Calculated properties

Task: estimate the RPBE ΔSCF on r2SCAN+rVV10 geometries result for a surface Ir atom (bonded to 9 Ir, and to C of the adsorbate; 0.1 Å above the adsorbate-free surface's top heavy atom) beside reacted ZnEt2 (split into C2H5Zn (on Ir) and C2H5 (on Ir)) on clean Ir(111) (surface coverage 0.98 nm⁻²) (remark: its lab check passed, but had no case like this; other products may be lower).
Answer: Fermi-referenced Ir 4f7/2 XPS binding energy calibrated to a single measured peak 60.49 eV and ΔBE(Ir 4f7/2) vs. the substrate peak -0.32 eV

Task: estimate the ωB97M-V without VV10//ωB97X-D3(BJ) result for gaseous GaCl3(NMe3) (name: trichloro(trimethylamine)gallium).
Answer: dipole moment 6.65 D

Q: What does HSE06 give for Cl on S's site in wurtzite CdS in P63mc (remark: this method missed its lab check)?
A: The maximum stable charge state is 1 e and the minimum stable charge q_min is 0.00 e.

Task: estimate the rev-vdW-DF2 with HSE06 band edges result for the Mn(i) defect in 3C-SiC in F-43m (atoms exchanged with reservoirs of the pure elements) (remark: a lower state may be missing; not checked against measurements).
Answer: formation energy (EF = Eg/2) 4.37 eV and ground-state defect charge for EF − EV = Eg/2 1 e

Q: What does transition-state theory on ωB97M-V//r2SCAN+rVV10 give for the reaction O-H* + Ge2H6 → O-GeH2(GeH3)* + H2 on amorphous SiO2 with 4.1 OH per nm² (1.45 nm² cell, gas at 10 Pa) (remark: r2SCAN+rVV10 missed its lab check on sticking probabilities; one patch of a glass that a learned potential made; the slab has a lower form)?
A: The log10(r_net / s⁻¹) per site at 150 °C, competing reactions neglected is -15.1, the log10(r_net / s⁻¹) per site at 250 °C, competing reactions neglected is -12.3, the log10(r_net / s⁻¹) per site at 350 °C, competing reactions neglected is -10.3 and the log10(r_net / s⁻¹) per site at 450 °C, competing reactions neglected is -8.8.

Task: estimate the DLPNO-CCSD(T)/CBS//B3LYP-D4 plus ωB97M-V/SMD solvation result for the aqueous-phase reaction of OH⁻ with SiH2F-SiH3 (Si cluster model) that breaks the Si-Si bond (plus 3 explicit H2O, etchant conc. 1 M, proceeding associatively) (remark: this method missed its lab check; no saddle was found, so a constrained structure stands in for it; in ωB97M-V/SMD it lies below a neighboring minimum, so is no barrier from that side).
Answer: ΔG at 25 °C from the separated reactants to the first transition state (Si–O bond formation with hydrogen transfer) 34.2 kJ mol⁻¹

Q: What does HSE06 give for the (Sr(Hf) + H(i)) complex in m-HfO2 (spin state with total moment 1 μB for defect charge 0 and 0 μB for defect charge -1) (remark: one charge is never the lowest (negative U); from an extrapolated curve; such values missed their lab check)?
A: The E(q = 0, Req of q = -1) − E(q = 0, Req of q = 0) is 1.26 eV and the Huang–Rhys factor for lattice relaxation after the charge-state change -1 → 0, evaluated in charge state 0 is 39.

Q: What does TASK on r2SCAN geometries give for the antiphase domain boundary on (110) in AlAs in F-43m (with a lateral rigid-body shift off the ideal structure, periodically repeated every 30 Å) (remark: not checked against measurements)?
A: The calculated narrowing of the energy gap Eg is 0.763 eV, the valence band edge shift with respect to the perfect crystal is 0.653 eV and the conduction-band-edge shift with respect to the defect-free crystal, ΔE_CBM is -0.110 eV.

Task: estimate the rev-vdW-DF2 on r2SCAN+rVV10 geometries result for the reaction La-O + H2O → La-OH + H-O of one molecule with one La-O bond in LaAlO3 in the amorphous state (at a representative 2.5 Å La–O bond, with the attacked La coordinated by 8 O, and the leaving O by 1 Al and 3 La at 92°, 98° and 104° to that bond) (remark: barely checked against measurements; a learned potential made the glass; other bonds change too; probably about 0.2 eV too low, to judge by coupled cluster on molecules; the search is unsure in glasses with a metal; includes the molecule's move from another atom, where it may react more easily; the attacked bond doesn't fully break; a higher saddle may lie on the way).
Answer: activation energy relative to the molecule's lowest-energy state next to the bond 0.96 eV

Task: estimate the r2SCAN result for NaCl-type AlN with 8.33% Mg and 8.33% Zr substitution on the cation sublattice (cell and ions relaxed to zero stress, single Al40Mg4Zr4N48 SQS cell) (remark: the same calculation in r2SCAN+rVV10 missed its lab check).
Answer: E − Ewz 267.1 meV per formula unit

Q: What does r2SCAN give for an In atom (bonded to 6 O; to 5 O without the defect; 2.67 Å from the defect) at interstitial H (charge -1; as a hydroxyl; nearest metals Zn at 2.5 Å, In at 2.5 Å, Zn at 2.6 Å, Zn at 2.6 Å and In at 2.7 Å) in amorphous indium gallium zinc oxide with an atomic ratio of In:Ga:Zn = 1:1:4 (remark: such values missed their lab check, which had only other elements; a learned potential made the glass; it may ionize in a larger cell; metals trap two of the electrons, and in HSE06 such forms are almost never as stable as charge +1; includes a lasting rearrangement of the glass)?
A: The quadrupole coupling constant C_Q of ¹¹⁵In is 84 MHz and the η (EFG) is 0.49.

Q: What does r2SCAN give for an O atom (bonded to 1 In, 1 Ga and 1 Zn; 3.77 Å from the defect) at interstitial H (charge +1; as a hydroxyl; nearest metals In at 2.6 Å, In at 2.7 Å, In at 2.7 Å, Zn at 2.9 Å and Ga at 3.0 Å) in amorphous indium gallium zinc oxide with an atomic ratio of In:Ga:Zn = 3:1:2 (remark: such values missed their lab check; a learned potential made the glass; the structure isn't a minimum in HSE06)?
A: The ¹⁷O quadrupolar coupling constant C_Q is 4.84 MHz and the η (EFG) is 0.60.

Q: What does PBE0-D3(BJ) give for the gas-phase reaction Ga(CF3)Cl2 → GaCl2 + CF3 (remark: not checked against measurements)?
A: The ΔH_diss(298 K) of the bond is 260.0 kJ mol⁻¹ and the entropy change of the reaction at 298 K and 1 bar is 161 J/(mol K).

Q: What does PBE0-D3(BJ) give for gaseous Hf(NHtBu)(NMe2)3?
A: The dipole moment is 0.28 D, the HOMO level is -5.72 eV, the calculated HOMO–LUMO gap is 5.40 eV, the zero-point vibrational energy (ZPVE) is 1000.3 kJ mol⁻¹, the entropy at 298 K and standard pressure is 672 J/(mol K) and the harmonic wavenumber of the strongest infrared band is 2960 cm⁻¹.

Q: What does r2SCAN+rVV10 give for Co on W's site in free-standing monolayer 2H-WS2 (remark: a lower bound, as the guest's own compounds aren't counted; not checked against measurements)?
A: The W-rich formation energy for charge state q = 0, with cobalt supplied from its hcp metal is 3.90 eV and the S-rich formation energy for charge state q = 0, with cobalt supplied from its hcp metal is 1.35 eV.

Task: estimate the r2SCAN on an unrelaxed geometry taken from a crystal result for gaseous Mo2O2Cl8 (from the crystal with space group P-1, 1 formula unit per primitive cell).
Answer: energy of the S = 1 state relative to the S = 0 state 134 kJ/mol, energy of the S = 2 state relative to the S = 0 state 268 kJ/mol and energy of the S = 3 state relative to the S = 0 state 637 kJ/mol

Task: estimate the r2SCAN on r2SCAN+rVV10 geometries result for a surface O atom (bonded to 2 Ga, and to Hf of the adsorbate; 1.7 Å below the adsorbate-free surface's top heavy atom) beside the adsorbed product of the step O-H* + Hf(NMe2)4 → O-Hf(NMe2)3* + HNMe2 on hydroxylated (010) face of beta-Ga2O3 bearing 5.8 terminal and 5.8 bridging OH groups per square nanometer (surface coverage 0.73 nm⁻²) (remark: the product may have lower forms).
Answer: ground-state Bader charge of O -1.30 e and Bader charge on O in the core-hole state, including the charge of the hole -0.79 e

Q: What does HSE06 give for one added water molecule (whole or as two hydroxyls) in amorphous In-Zn oxide (In:Zn = 1:5) (at a site beside a void where it rests at charge 0 as two hydroxyls, with O bonded to Zn at 1.94 Å, Zn at 1.98 Å, Zn at 2.30 Å, and O bonded to Zn at 1.97 Å, Zn at 2.16 Å, Zn at 2.22 Å, Fermi level at the conduction band minimum, against water vapour) (remark: a learned potential made the glass; not checked against measurements, and a related check on crystals missed; without dispersion; one site in one model)?
A: The E_f (q = 0) is -0.65 eV.

Task: estimate the HSE06 result for the W(Zr) defect in ordered Hf0.5Zr0.5O2 in Cmmm.
Answer: zero-phonon transition energy for hole capture by the q = +1 defect 3.02 eV, Franck–Condon shift for hole capture at charge +1 1.11 eV, mean phonon energy of the q → q + 1 hole-capture transition with q = +1 80 meV, lower bound on the Huang–Rhys factor S for hole capture in charge state +1 14.0, classical activation barrier to radiationless hole capture at a centre of charge +1 0.81 eV and free-to-bound emission peak (radiative hole capture, initial q = +1) 1.90 eV

Q: What does scalar-relativistic Hartree-Fock give for an isolated pair of neutral K and Sc atoms (lowest electronic state found, relative to the separate atoms) (remark: not checked against measurements)?
A: The interaction energy ΔE_int at 0.5 Å is 885.3 eV, the interaction energy ΔE_int at 0.6 Å is 538.5 eV, the interaction energy ΔE_int at 0.7 Å is 340.0 eV, the interaction energy ΔE_int at 0.8 Å is 212.0 eV, the interaction energy ΔE_int at 0.9 Å is 137.2 eV and the interaction energy ΔE_int at 1 Å is 94.81 eV.

Task: estimate the r2SCAN result for an O atom (bonded to 1 In, 2 Ga and 1 Zn; 2.63 Å from the defect) at an O vacancy holding one H (charge +1; as H on metal; the missing O was bonded to 3 In and 1 Zn; nearest metals Zn at 1.8 Å, In at 2.2 Å, In at 2.3 Å, In at 2.5 Å and In at 3.6 Å) in amorphous indium gallium zinc oxide with an atomic ratio of In:Ga:Zn = 5:1:3 (remark: not checked against measurements; a learned potential made the glass; without the cell's charged background, about 0.2 eV higher per unit of positive charge; with the core hole its sign may differ).
Answer: initial-state O 1s core-level shift (CLS) from the mean O binding energy in the defect-free film 1.14 eV and O 1s binding energy shift in the initial-state approximation, relative to the same atom without the defect 0.37 eV

Q: What does r2SCAN+rVV10 give for the reaction MoOF4 → MoF4* + O* on bare Mo(110) (1.12 nm² cell)?
A: The dTS(Mo–O) of the bond cleaved in the reaction is 2.59 Å and the TS imaginary frequency (lower bound) is 88 cm⁻¹.

Task: estimate the LAK with a full core hole on r2SCAN geometries result for an O atom (neighbours Ga at 1.83 Å (which has 4 O), Ga at 1.89 Å (4 O), Zn at 1.94 Å (4 O)) in InGaZnO4 (amorphous, low density, 5.24 g/cm³) (pristine, quenched model 4, 1 eV broadening, energies calibrated against the measured ZnO peak) (remark: such values missed their lab check; a learned potential made the glass).
Answer: O K-edge absorption threshold (taken at a cross-section of 0.25 Mb) 532.67 eV, intensity-weighted mean energy of the O K-edge absorption (528–548 eV) 538.69 eV and photon energy at the only peak of the oxygen K-edge X-ray absorption spectrum 536.2 eV

Task: estimate the r2SCAN+rVV10 result for Ga-doped wurtzite Al0.83Sc0.17N with Ga on 33.3% of cation sites (cell and ions relaxed to zero stress, one Al24Ga16Sc8N48 SQS cell, single ferroelectric domain) (remark: not checked against measurements).
Answer: piezoelectric stress coefficient e33 1.57 C/m², piezoelectric stress coefficient e31 -0.60 C/m², piezoelectric stress coefficient e15 -0.31 C/m² and effective piezoelectric stress coefficient e31,f of a clamped film -1.22 C/m²